Crystal & Symmetry & System & Theory & Remark & Result & experimental value \\
\hline
cubic CrNTi$_{3}$ & Pm$\bar{3}$m, no. 221 & at 1.5 GPa & PBEsol & - & volume 13.2 Å³ per atom & - \\
Ga2Al3BAs6 & P3m1 & - & PET-OMAD-S (machine-learned potential) & - & formation energy -0.20 eV per atom & - \\
SrZrN2 & R-3m & - & HSE06@PBE & - & computed band gap 1.35 eV & - \\
Zr2CoNiSi4 & Pm & +0.75% biaxial strain in the (001) plane & LDA & - & computed band gap 0.00 eV & - \\
trigonal Ru$_{2}$W & P$\bar{3}$m1, no. 164 & - & PET-OMat-S (machine-learned potential) & without LO-TO splitting & highest zone-center phonon frequency 206 cm⁻¹ & - \\
LiNbO2 & P63/mmc & +2% biaxial strain in the (0001) plane & PBEsol & - & computed smallest direct gap 1.542 eV & - \\
beta-germanium(IV) nitride & - & +0.8% [0001] uniaxial strain & PBE & - & static dielectric constant 10.3 & Ge3N4 (amorphous): static permittivity = 8 (film, vapor deposited, average over growth temperatures) \\
1T-platinum diselenide & P$\bar{3}$m1, no. 164 & -1.2% [1$\bar{1}$00] uniaxial strain & r2SCAN+D3(BJ)-ATM & doubtful: it relaxed to a cell whose proportions differ from the given one's by over 8% & computed band gap 0.04 eV & PtSe2 (1T, P-3m1): band gap = 0.62 eV (film, bilayer, scanning tunneling spectroscopy) \\
hexagonal MoSeTe & P$\bar{6}$m2, no. 187 & (0001) plane strained biaxially by -1% & LDA & - & lowest optical phonon at the zone centre (negative if imaginary) 30.26 cm⁻¹ & - \\
monoclinic HfN$_{4}$TiZr$_{2}$ & Cm, no. 8 & - & LDA & - & density of states within about 0.4 eV of the Fermi level 0.305 states/eV per atom & - \\
tetragonal As$_{2}$Ga$_{3}$P & I$\bar{4}$m2, no. 119 & - & PBEsol & - & formation energy -0.33 eV per atom & - \\
Cu2WS4 & - & sheet & LDA & - & electron affinity 4.26 eV & - \\